Computed values

[transition-state theory on HSE06-D3(BJ)//r2SCAN+rVV10] alpha-cristobalite SiO₂ (101) surface, single silanol coverage 4.9 /nm², reaction O-SiH(NMe2)2* + H2O → O-SiH(NMe2)(OH)* + HNMe2 (co-reactant's ligand exchange; following O-H* + SiH(NMe2)3 → O-SiH(NMe2)2* + HNMe2; the grafted Si is bonded to one O of the surface), 1.63 nm² cell (remark: r2SCAN+rVV10 missed its lab check on barriers; a higher saddle may lie on the way): log10 of the rate of crossing the barrier in s⁻¹ (from the gas at 1 Torr, per free site, 100 °C) = -3.0, log10 of the rate of crossing the barrier in s⁻¹ (from the gas at 1 Torr, per free site, 200 °C) = -2.2, log10 of the rate of crossing the barrier in s⁻¹ (from the gas at 1 Torr, per free site, 300 °C) = -1.7, log10 of the rate of crossing the barrier in s⁻¹ (from the gas at 1 Torr, per free site, 400 °C) = -1.3, log10 of the rate constant of crossing the barrier in s⁻¹ (from the adsorbed state, 100 °C) = -0.7, log10 of the rate constant of crossing the barrier in s⁻¹ (from the adsorbed state, 200 °C) = 1.9
[transition-state theory on ωB97M-V//r2SCAN+rVV10] Cl-covered Si(001)-2×1 with rebonded SB steps, reaction SiH4(g) + Cl* → SiH3* + HCl(g) (exchange with a surface group; the two bonds swap partners) at a surface Si atom that is rebonded to a step, 4.73 nm² cell (remark: not checked against measurements): log10 of the rate of crossing the barrier in s⁻¹ (from the gas at 1 Torr, per free site, 400 °C) = -9.6, log10 of the rate of crossing the barrier in s⁻¹ (from the gas at 1 Torr, per free site, 600 °C) = -6.5, log10 of the rate of crossing the barrier in s⁻¹ (from the gas at 1 Torr, per free site, 800 °C) = -4.6, log10 of the rate of crossing the barrier in s⁻¹ (from the gas at 1 Torr, per free site, 1000 °C) = -3.2, log10 of the rate constant of crossing the barrier in s⁻¹ (from the adsorbed state, 400 °C) = -2.5, log10 of the rate constant of crossing the barrier in s⁻¹ (from the adsorbed state, 600 °C) = 0.9
[transition-state theory on RPBE//r2SCAN+rVV10] Si₀.₅Ge₀.₅(100) (2×1) reconstruction with one F on each atom of the dimers, etch step (*Ge)2(*SiF)GeF + HF(g) → (*Ge)(*SiF)GeF2 + *GeH (HF breaking the Ge-Ge back bond), 1.22 nm² cell (remark: r2SCAN+rVV10 missed its lab check on barriers; one random arrangement of the alloy): log10 of the rate of crossing the barrier in s⁻¹ (from the gas at 1 Torr, per free site, 25 °C) = -21.5, log10 of the rate of crossing the barrier in s⁻¹ (from the gas at 1 Torr, per free site, 250 °C) = -11.0, log10 of the rate of crossing the barrier in s⁻¹ (from the gas at 1 Torr, per free site, 600 °C) = -5.4
[transition-state theory on HSE06-D3(BJ)//r2SCAN+rVV10] amorphous Si3N4 with 4.3 NH2 and 4.3 NH per nm², etch step (*N)3SiF + H2O(g) → (*N)2SiF(OH) + *NH (H2O breaking the Si-N back bond), at a site where one Si atom starts bonded to F at 1.59, N at 1.73, N at 1.76, N at 1.78 Å, 1.16 nm² cell (remark: r2SCAN+rVV10 missed its lab check on barriers; its edge-sharing tetrahedra may be unusually reactive; one patch of a glass that a learned potential made; one site of one small amorphous model; the surface is metastable, as it has a lower form): log10 of the rate of crossing the barrier in s⁻¹ (from the gas at 1 Torr, per free site, 25 °C) = -5.5, log10 of the rate of crossing the barrier in s⁻¹ (from the gas at 1 Torr, per free site, 250 °C) = -2.6, log10 of the rate of crossing the barrier in s⁻¹ (from the gas at 1 Torr, per free site, 600 °C) = -0.9, log10 of the rate constant of crossing the barrier in s⁻¹ (from the adsorbed state, 25 °C) = -5.0, log10 of the rate constant of crossing the barrier in s⁻¹ (from the adsorbed state, 250 °C) = 2.1, log10 of the rate constant of crossing the barrier in s⁻¹ (from the adsorbed state, 600 °C) = 5.7